Simulation summary

DFT-PBEsol gives the (100) surface of rutile VO2 in P42/mnm (9.1 Å film) a density of states within about 0.2 eV of the Fermi level of 0.416 states/eV per atom, a spin polarisation near the Fermi level of 87.71 % and a largest spin moment on one atom of 0.967 μB.
WC predicts that a (11-20)-oriented film of zirconium diboride (ZrB₂) (≈9-Å-thick layer) has a density of states within about 0.2 eV of the Fermi level of 0.435 states/eV per atom.
DFT-r2SCAN predicts that WCo in P-6m2 has a density of states within about 0.2 eV of the Fermi level of 0.885 states/eV per atom, a spin polarisation near the Fermi level of -19.71 % and a largest spin moment on one atom of 1.061 μB.
DFT (LDA) gives a (10-10)-oriented surface of gold monosulfide (AuS) in #186 (13.2 Å thick layer) a density of states within about 0.2 eV of the Fermi level of 0.686 states/eV per atom.
DFT-PBE predicts that WC-type niobium mononitride(11-20) surface (8.8 Å thick layer) has a density of states within about 0.2 eV of the Fermi level of 0.543 states/eV per atom.
DFT-PBEsol gives Ta₅NbC₃N₃(010) surface in #38 (4.5 Å thick layer) a density of states within about 0.2 eV of the Fermi level of 0.901 states/eV per atom.
DFT-PBE predicts that HfMoSi(100) surface in #62 (3.5 Å thick layer) has a density of states within about 0.2 eV of the Fermi level of 0.880 states/eV per atom.
LDA (VWN) predicts that marcasite-type copper diselenide(110) surface (7.9 Å thick layer) has a density of states within about 0.2 eV of the Fermi level of 0.533 states/eV per atom.
DFT-PBE predicts that zirconium cobalt hydride (ZrCoH₃) in #63 has a density of states within about 0.2 eV of the Fermi level of 0.492 states/eV per atom.
DFT-PBEsol gives B2 ruthenium aluminide(110) surface (12.6 Å thick layer) a density of states within about 0.2 eV of the Fermi level of 0.929 states/eV per atom.
DFT-PBE predicts that NaCl-type indium(III) phosphide(001) surface (16.4 Å thick layer) has a density of states within about 0.2 eV of the Fermi level of 0.605 states/eV per atom.
PW91 gives AuBi₂(111) surface in #225 (4.1 Å thick layer) a density of states within about 0.2 eV of the Fermi level of 0.626 states/eV per atom.
DFT (LDA) gives a 2D sheet of TlGaSeTe in #160 (number of layers: 1) a density of states within about 0.2 eV of the Fermi level of 0.082 states/eV per atom.
vdW-DF-cx gives a 2D sheet of MoReS₄ in #8 (number of layers: 1) a density of states within about 0.2 eV of the Fermi level of 0.496 states/eV per atom.
DFT-PBE gives the (110) surface of HfTiSi4 in F222 (4.3 Å film) a density of states within about 0.2 eV of the Fermi level of 0.498 states/eV per atom.
DFT (LDA) gives 2H-elemental silver a density of states within about 0.2 eV of the Fermi level of 0.290 states/eV per atom and a mean Fermi velocity of 12.88 10⁵ m/s.